Computed values

## Cr2TiW2N5 [P-6m2], P-6m2-type order, 0% pairs of dissimilar atoms
r2SCAN results
remark: doubtful: it includes the strain energy of another functional's geometry
energy relative to the P3m1 order with 10% unlike pairs: 38.85 meV/atom